Computed values

Crystal; Symmetry; Case; Functional; Remark; Average electron effective mass [m₀]; experiment
C5N4; No. 161; -; HLE17; doubtful; 5.19; -
Zr2Sn2S5Se3; No. 156; -; rev-vdW-DF2; -; 0.50; -
magnesium indium hafnium nitride MgIn2HfN4; No. 10; -; LAK; -; 0.35; -
yttrium tantalum niobium oxide Y4Ta3NbO16; No. 5; -; PBEsol; -; 4.81; -
C18H4Cl4As4S4; No. 2; ε_[001] = +1.5%, uniaxial; rVV10; -; 2.02; -
Ag2InAsSe4; No. 82; -; r2SCAN; -; 0.41; -
potassium gold copper selenide K2AuCuSe2; No. 12; under biaxial strain of -0.75% in the (010) plane; PBEsol; -; 0.32; -
gallium selenide GaSe2; No. 1; ε_[100] = +2.4%, uniaxial; PBEsol; -; 0.16; -
K5AgO2Se; No. 123; lattice parameters set to K5AgO2Po values; mBJ; -; 0.71; -
Be3Zn3SeTe5; No. 156; -; LDA; -; 0.17; -
tetrafluorogermane; No. 15; (010) in-plane biaxial strain of +3%, no out-of-plane cell relaxation; HSE06+D3; -; 0.75; -
potassium magnesium bismuth iodide KMgBiI6; No. 149; at 3 gigapascals; TASK; -; 0.86; -
tetragonal zircon bismuth vanadium tetraoxide; -; -; r2SCAN; -; 1.31; -
K2NiF4-type dicalcium germanate; -; (001) in-plane biaxial strain of +1.5%, no out-of-plane cell relaxation; PBEsol; -; 0.42; -
silicon(IV) oxide; No. 4; -; r2SCAN+D3(BJ); -; 0.54; SiO2 (amorphous): electron mass = 0.5 m_e (film, tunnelling effective mass, thermally grown thin oxide, Fowler-Nordheim tunnelling)
orthorhombic lanthanum orthotantalate; -; ε_[100] = +1.5%, uniaxial; PBEsol; -; 1.12; -